DFT results

Formula; Space group; System; Functional; Remark; Result
HgCdAg4Br8; Amm2; -; DFT-LDA; -; volume 28.2 Å3/atom
ScIn3O6; R-3; -; GGA-PBEsol; -; computed energy band gap 1.89 eV
NbSn2Se3Te3; P3m1; -; rSCAN; -; electronic density of states near the Fermi level (within about 0.2 eV) 0.466 states/eV per atom
BiSr2SbO6; R-3; under 8 GPa; PBEsol+D3; -; computed Eg^dir 2.976 eV
Y3CuSe6; P-1; +2% uniaxial strain along [001]; DFT-LDA; -; volume 23.4 Å3/atom
Cu2Te; Cmcm; -1% biaxial strain in the (010) plane; DFT-LDA; -; electronic density of states near the Fermi level (within about 0.2 eV) 0.432 states/eV per atom
Mo3SiC; Cmcm; -; rVV10; -; electronic density of states near the Fermi level (within about 0.2 eV) 0.690 states/eV per atom
Pb2H3I; P-3m1; -; r2SCAN meta-GGA; -; electronic density of states near the Fermi level (within about 0.2 eV) 0.024 states/eV per atom
C12H12N2Po2; P-1; -; r2SCAN+D3(BJ); doubtful: the cell isn't fully relaxed; average electron effective mass 0.62 m₀
VNO2F6; Cmmm; under 1 GPa; HSE06+D3; -; "first-shell N bond distance (max.) 1.121 Å; relative volume variation -5.373 %"
HfSiO4; F-43m; +2.4% uniaxial deformation along [110], cell otherwise fixed; GGA-PBEsol; -; "strain energy 5.886 meV/atom; axial stress under uniaxial loading (tensile positive) 3.425 GPa"
BaAs3; C2/m; +2% uniaxial deformation along [001], cell otherwise fixed; r2SCAN-L; -; electronic density of states near the Fermi level (within about 0.2 eV) 0.062 states/eV per atom
RuSc2Mg; P4/mmm; -; GGA-PBEsol; -; "elastic stiffness coefficient c13 51.73 GPa; elastic stiffness coefficient c33 67.39 GPa; elastic stiffness coefficient c44 50.04 GPa; ν_VRH 0.272; longitudinal wave speed cL in a polycrystal 5.203 km/s; polycrystalline shear wave velocity 2.910 km/s"
pyrite-type PbO2; Pa-3; -; PET-OMat-S (machine-learned potential); -; "longitudinal wave speed cL in a polycrystal 4.556 km/s; polycrystalline shear wave velocity 2.386 km/s; Debye temperature (elastic) 333.5 K"
GaLiCo4Ge2; P4/mmm; -; vdW-DF3-opt2; -; electronic density of states near the Fermi level (within about 0.2 eV) 0.647 states/eV per atom
ZrTe5; Cmcm; (001) biaxial strain, ε∥ = -3%, ε⊥ = 0; rev-vdW-DF2; -; "strain energy 12.39 meV/atom; mean in-plane stress σ∥ (positive = tensile) -2.130 GPa"
Sr2Ca2AsBiO; I4mm; biaxially strained by +3% in the (110) plane; PBEsol+D3(BJ); -; average electron effective mass 0.19 m₀
NiAg2GeSe4; I-4; AFM, alternating (001) planes; HSE06 hybrid DFT; doubtful; computed energy band gap 1.02 eV
PtPdGe; P63mc; biaxially strained by -1.2% in the (0001) plane; r2SCAN meta-GGA; -; volume 16.0 Å3/atom
TaC; P63/mmc; -; r2SCAN meta-GGA; -; computed energy band gap 0.00 eV
La2SnN2Se2; I4/mmm; -; HSE06 hybrid DFT; -; volume 19.8 Å3/atom
GaCoFeRu; P42/mmc; -; GGA-PBEsol; -; net spin moment 1.06 μB per atom
HgNa; Pm-3m; -; r2SCAN meta-GGA; -; "ρ 7.530 g/cm³; average nearest-neighbor distance 3.176 Å; cell length a 3.667 Å; shortest distance between mercury and a neighbouring atom 3.176 Å"
InNiZrLi; P4/nmm; -; GGA-PBEsol; -; volume 16.5 Å3/atom
TaMnNi2O6; R3; -; GGA-PBEsol; -; computed energy band gap 0.00 eV
InSc2YN; P4/mmm; -; GGA-PBEsol; -; volume 18.7 Å3/atom
Mo2Ag2CuAl3; P4mm; -; r2SCAN meta-GGA; -; ΔEf 0.10 eV/atom
NbTaSrBaO6; F-43m; -; SCAN+rVV10; -; ΔEf -3.22 eV/atom
SnS2; -; free-standing 2D crystal, under an in-plane biaxial strain of +2%; r2SCAN meta-GGA; -; "strain energy 8.904 meV/atom; mean in-plane 2D stress (positive = tensile) 1.805 N/m"
ZrHfI4Cl2; C2; -; r2SCAN+D3(BJ); -; "power reflection coefficient at 589 nm 10.91 %; index of refraction n for 589 nm light 1.984; k at 589 nm 0.064; index of refraction n for 193 nm light 2.107; k at 193 nm 0.917"
CuLaOS; P4/nmm; -; r2SCAN meta-GGA; without LO-TO splitting; highest phonon wavenumber at q = 0 (without LO–TO splitting) 469 cm⁻¹
Mo4W3Ta2; P-3m1; -; PET-OMat-S (machine-learned potential); -; ΔEf -0.12 eV/atom